Simulation summary

DFT (r2SCAN) gives a CoInNiSb(100) slab in P21 (14.6 Å slab) a DOS near EF (about ±0.2 eV) of 0.624 states/eV per atom.
DFT (PBEsol) gives a CuGaU(10-10) slab in P63/mmc (15.8 Å slab) a DOS near EF (about ±0.2 eV) of 1.598 states/eV per atom, a spin polarization ratio near the Fermi energy of 41.67 % and a largest on-site spin moment of 1.898 μB.
PBEsol+DMFT predicts that KCu2NbSe4 in Pm has a maximum long-time d-shell magnetic moment in the paramagnetic phase of 0.035 μB and a largest unscreened (instantaneous) d-shell local moment of 1.678 μB.
OFR2 predicts that a C-for-O substitution (CO) (3-fold site) in orthorhombic calcium zirconate (1 out of 24) has a computed energy gap between occupied and unoccupied states of 0.571 eV.
hybrid DFT (HSE06) gives a neutral Cs-site vacancy (VCs) in CdCl6Cs2Sr in Fm-3m (30-atom simulation cell) a computed widest band gap in the vicinity of the Fermi level of 5.463 eV, a computed energy gap between occupied and unoccupied states of 0.000 eV, a M_tot per cell of 0.999 μB and a largest on-site spin moment of 0.097 μB.
DFT (PBEsol) predicts that a neutral Pb vacancy in CsPbI3 in Cmcm (30-atom cell) (remark: doubtful: the moment doesn't fit the electron count, so bands are partly filled on this k-mesh) has a M_tot per cell of 1.407 μB and a largest on-site spin moment of 0.171 μB.
TM gives CuTi5 in Cmmm (remark: doubtful: it includes the strain energy of another functional's geometry) a heat of formation of 0.05 eV per atom.
MACE-MPA-0+D3(BJ) (machine-learned potential) predicts that Br4Sb4Se3Te in P3m1 has a V/N of 31.5 Å³ per atom.
rVV10 gives a neutral Se vacancy (site 3 of 10) in Ta2TiPt2Se10 in P1 (30-atom cell) a DOS near EF (about ±0.4 eV) of 0.429 states/eV per atom.
r2SCAN+rVV10 gives the (11-20) surface of HfTiNi2 in R-3m (4.1 Å film) a surface energy of 2.22 J/m^2.
DFT (PBEsol) gives Cs2LiDyBr6 in P4/mmm a density of 4.598 g/cm3, an average distance from each atom to its closest neighbor of 2.962 angstrom, a unit-cell parameter a of 7.716 angstrom, a lattice parameter c of 5.549 angstrom and an average distance d_avg from Cs to the 12 nearest atoms of 3.880 angstrom.
r2SCAN+SOC predicts that a CuSn4(101) slab in P4/nbm (8.6 Å slab) (remark: doubtful) has a DOS near EF (about ±0.2 eV) of 0.352 states/eV per atom.
HSE03 predicts that ordered Hf0.125Ti0.875N in Cmmm has a DOS near EF (about ±0.4 eV) of 0.355 states/eV per atom.
r2SCAN+SOC gives AsTe2Y3 in P-3m1 a DOS near EF (about ±0.4 eV) of 0.476 states/eV per atom.
DFT (r2SCAN) gives a MnNi3(100) slab in I4/mmm (5.3 Å slab) a DOS near EF (about ±0.2 eV) of 0.835 states/eV per atom, a spin polarization ratio near the Fermi energy of -62.71 % and a largest on-site spin moment of 4.077 μB.
r2SCAN+D3(BJ) gives a N-for-Se substitution (NSe) in 2H-niobium diselenide in P63/mmc (1 out of 16) a substitution energy E_sub of 0.99 eV.
hybrid DFT (HSE06) gives Al substituting for Ga in Sr3Ga3Ge2NbO14 in P321 (1 in 6) a unit-cell parameter a of 8.396 angstrom, a lattice parameter c of 5.105 angstrom, an average bond length at the dopant site (4 nearest neighbors) of 1.777 angstrom and a relative change in volume per atom of -0.560 %.
r2SCAN+D3(BJ) gives As substituting for Se (site 4 of 4) in AlSe in P63mc (1 in 24) a unit-cell parameter a of 3.760 angstrom, a lattice parameter c of 32.44 angstrom, an average bond length at the dopant site (3 nearest neighbors) of 2.391 angstrom and a relative change in volume per atom of -0.364 %.
r2SCAN+rVV10 gives an ordered Sn0.25Si0.75(100) slab in Pmmn (12.1 Å thick hydrogen-passivated film) an E_vac − E_CBM of 3.55 eV.
DFT (PBEsol) predicts that Lu2Zr2O7 in C2/m has a V/N of 15.6 Å³ per atom.
DFT (PBEsol) gives a HfInNiPt(110) slab in F-43m (6.8 Å slab) a surface energy of 1.57 J/m^2.
r2SCAN+rVV10 predicts that a Cr-for-Ti substitution (CrTi) (7-fold site) in Se4Ti5 in I4/m (1 out of 15) (remark: doubtful: it includes the strain energy of another functional's geometry) has a substitution energy E_sub of 1.93 eV.
r2SCAN+D3(BJ)-ATM predicts that Se substituting for Sb (next to 1 Al and 3 In) in InAlAsSb in Pm (1 in 6) has a computed widest band gap in the vicinity of the Fermi level of 0.566 eV and a computed energy gap between occupied and unoccupied states of 0.000 eV.
DFT (r2SCAN) predicts that a Na-for-Ca substitution (NaCa) in BaCa2MgO8Si2 in P-3 (1 out of 6) has a M_tot per cell of 1 μB and a largest on-site spin moment of 0.193 μB.
r2SCAN-L gives an I-for-Cl substitution (ICl) (4-fold site) in potassium trichloride in P-1 (1 out of 24) a computed widest band gap in the vicinity of the Fermi level of 1.961 eV and a computed energy gap between occupied and unoccupied states of 1.961 eV.
BEEF-vdW predicts that ordered Ta0.2Nb0.8W in P4/mmm has a DOS near EF (about ±0.4 eV) of 0.749 states/eV per atom.
DFT (LDA) predicts that a CsP2RbZn2(11-20) slab in P-3m1 (6.1 Å slab) has an IP of 3.60 eV.
PET-OMAD-S (machine-learned potential) predicts that a neutral Ta-on-Al antisite defect (TaAl) in Al2C4Ta5W in P-3m1 (48-atom host supercell, chemical potentials taken from the elemental phases) has a ΔEf of 0.90 eV.
WC predicts that an ordered Ge0.5Si2.5C(11-20) slab in P3m1 (6.7 Å slab) (remark: doubtful: it includes the strain energy of another functional's geometry) has a surface energy of 0.75 J/m^2.
DFT (r2SCAN) gives Ag substituting for Ta in D022 TaPd3 in I4/mmm (1 in 9) a substitution energy E_sub of 1.56 eV.
hybrid DFT (HSE06) gives a neutral Cd-on-Te antisite (site 2 of 5) in Mg2Cd4SeTe5 in P3m1 (48-atom cell) a computed widest band gap in the vicinity of the Fermi level of 0.918 eV.
DFT (LDA) predicts that neutral interstitial O (O_i) in CuK4RbSb2 in R-3m (32-atom host supercell, chemical potentials taken from the elemental phases) (remark: doubtful: it includes the strain energy of another functional's geometry) has a ΔEf of -2.55 eV.